Computed values

crystal, system, method, result
the product complex of the gas-phase ligand exchange W(CH3)6 + AlH3 → WH(CH3)5 + AlH2(CH3), singlet, ωB97X-D3(BJ), d(Al–C) for the bond formed by the reaction 1.96 Å; Al-C MBO (bond formed on reaction) 1.09
pre-reaction complex of the gas-phase protolysis Al(CH3)Cl2 + HCl → AlCl3 + CH4, total electron spin 0, ωB97X-D3(BJ), Al-C bond length (bond that breaks during the reaction) 1.93 Å; aluminum-carbon bond order from Mayer analysis for the bond that the reaction breaks 1.12; H-Cl bond length (bond that breaks during the reaction) 1.29 Å; hydrogen-chlorine bond order from Mayer analysis for the bond that the reaction breaks 0.93; d(Al–Cl) for the bond formed by the reaction 2.58 Å; Al-Cl MBO (bond formed on reaction) 0.35
gas-phase ligand exchange AlH(CH3CH(CH3)O)(CH3) + BH3 → AlH2(CH3CH(CH3)O) + BH2CH3, -, ωB97X-D3(BJ), "Al–C interatomic distance for the bond that reacts in the first reactant 1.94 Å; Al-C Mayer BO (reacting bond, reactant 1) 1.09; q_Hirshfeld(Al) in the first reactant 0.58 e; length of the boron–hydrogen bond that reacts in the second reactant 1.20 Å; B–H Mayer bond order in the second reactant (reacting bond) 0.98; Hirshfeld charge at the B center of the second reactant 0.18 e"